crystal  space group  case  method  remark  result
Al  Fm3̄m, no. 225  Cu-Ti complex formed by replacing two Al atoms with one Cu and one Ti, separated by 4.03 Å, their lattice sites by 3.99 Å, 4 host atoms adjacent to both, 108-site supercell  PBEsol on rescaled r2SCAN geometries  the same calculation in r2SCAN missed its lab check on indium's pairs in Cu and Ag; may not be converged with the k-mesh  E_bind (> 0 attractive, < 0 repulsive) 0.014 eV
Cu  Fm3̄m, no. 225  Ni_Cu-H_i pair, separated by 3.99 Å, 1 host atom adjacent to both, 6 Cu around H, 108-site supercell  PBEsol on rescaled r2SCAN geometries  not checked against measurements  E_bind (> 0 attractive, < 0 repulsive) 0.007 eV
Mo  Im-3m  Cu-S pair (Cu on Mo's site and S on Mo's site), 108-site supercell, 2.36 Å apart, on lattice sites 2.73 Å apart, sharing no host neighbours  DFT (r2SCAN)  this method missed its lab check on indium's pairs in Cu and Ag; may not be converged with the k-mesh  E_bind (> 0 attractive, < 0 repulsive) 0.062 eV
Ru  P6₃/mmc, no. 194  F-S pair, with F off-centre on a vacant Ru site and S on the Ru site,, supercell of 96 sites, pair distance 2.59 Å, ideal sites 2.71 Å apart, no shared host neighbours, F with 3 neighbouring Ru  DFT (r2SCAN)  this method missed its lab check on indium's pairs in Cu and Ag; may include binding to the vacancy beside F; the interaction reaches far, so further shells and periodic images may matter  E_bind (> 0 attractive, < 0 repulsive) 1.086 eV
Ag adatom on freestanding pristine 1H-WSe₂ monolayer, biaxially stretched by 4%  -  -  rev-vdW-DF2 on r2SCAN+rVV10 geometries  the same calculation in r2SCAN+rVV10 missed its lab check  binding energy at the most stable site, relative to the free atom (positive = bound) 0.61 eV; ETS (through-sheet penetration, free atom = 0) 1.93 eV
one Br atom on free-standing graphene with a single C vacancy whose 3 rim atoms are replaced by N  -  -  HSE06-D3(BJ) on r2SCAN+rVV10 geometries  barely checked against measurements  binding energy at the most stable site (relative to the free atom, positive if bound) 0.95 eV; E(adsorbed) − E(sheet) − ½E(Br₂), deepest site 0.20 eV; energy relative to an adatom on the pristine sheet, at its deepest site -0.37 eV
Ir  Fm3̄m, no. 225  defect pair of aluminum and off-center fluorine, each replacing one iridium atom,, 108-atom host supercell  PBEsol on rescaled r2SCAN geometries  the same calculation in r2SCAN missed its lab check on indium's pairs in Cu and Ag; may include binding to the vacancy beside F  binding energy of the lowest-energy configuration found (positive = attractive) 0.883 eV
one C atom on free-standing graphene with a trivacancy  -  -  r2SCAN+rVV10  barely checked against measurements  binding energy at the most stable site (relative to the free atom, positive if bound) 10.92 eV; energy relative to an adatom on the pristine sheet, at its deepest site -9.92 eV